First-principles data

formula	space group	case	theory	remark	result
B₂PSb	R3m	-	DFT (LDA)	-	formation energy per atom 0.11 eV per atom
Ca₄Cd	I4/m	-	DFT-HSE06	-	near-Fermi-level density of states (DOS, window half-width ≈ 0.2 eV) 0.697 states/eV per atom; isotropic shear modulus μ (Hill approximation) 9.00 GPa; E_VRH 23.51 GPa; C11 30.64 GPa; C12 15.63 GPa; C13 12.28 GPa
Heusler TiNi₂Ga	-	-	DFT-PBEsol	-	C44 103.2 GPa; Poisson's ratio (Voigt–Reuss–Hill average) 0.357; longitudinal wave velocity of the polycrystalline aggregate 5.761 km s⁻¹; polycrystalline transverse sound velocity 2.715 km s⁻¹; Debye temperature from elastic constants 394.6 K
CaInCrF₆	P312	-	DFT-PBEsol	-	mass density 3.441 g/cm3; average distance from each atom to its closest neighbor 2.044 Å; lattice constant a 5.631 Å; avg. NN distance at the Cr site (6 neighbors) 1.916 Å
Si₂GeC	P-4m2	-	GFN1-xTB (tight binding)	-	near-Fermi-level density of states (DOS, window half-width ≈ 0.4 eV) 0.184 states/eV per atom
Al₃As₂Sb	P3m1	-	r2SCAN+D3(BJ)	doubtful: it includes the strain energy of another functional's geometry	formation energy per atom -0.43 eV per atom
InAlPAs	P3m1	-3% [1-100] uniaxial strain	DFT-PBEsol	-	mean atomic volume 23.7 Å³/atom
Mg₂Ni₃As	R-3m	-	DFT-PBEsol	-	C33 275.7 GPa; C44 60.22 GPa; Poisson's ratio (Voigt–Reuss–Hill average) 0.276; longitudinal wave velocity of the polycrystalline aggregate 6.014 km s⁻¹; polycrystalline transverse sound velocity 3.344 km s⁻¹; Debye temperature from elastic constants 467.5 K
YGaF₆	Fm-3m	biaxial ε∥ = +1%, (001) plane	DFT-PBEsol	-	strain energy per atom 2.573 meV/atom; half-trace of the in-plane stress tensor (compression negative) 2.415 GPa
pyrite-type SiN₂	-	+0.5% [110] uniaxial strain	DFT-r2SCAN	-	εs 10.7
HfRuRhGa	F-43m	+4.5% (001) biaxial strain, out-of-plane dimension fixed	DFT-r2SCAN	-	average distance from each atom to its closest neighbor 2.781 Å; distance from rhodium to the closest atom in its first coordination shell 2.781 Å; longest center-to-vertex distance in the Rh coordination polyhedron 2.781 Å
BaAs	P-6m2	-	DFT-r2SCAN	-	effective mass of electrons 0.20 m_e
BaLa₂Pt	R3m	-	DFT-r2SCAN	-	mass density 6.106 g/cm3; average distance from each atom to its closest neighbor 3.274 Å; lattice constant a 4.339 Å; lattice parameter c 30.54 Å; avg. NN distance at the Pt site (6 neighbors) 2.937 Å
RbCa₂O₆At	R-3	fixed RbSr₂O₆At cell	DFT-HSE06	-	theoretical lowest direct bandgap 3.035 eV
GaGeO₃	P-31m	-3.6% axial strain along [11-20] at fixed cross-section	DD-PBE0	-	theoretical bandgap 5.32 eV
MgAgGaTe3	Cm	-	vdW-DF	-	formation energy per atom -0.48 eV per atom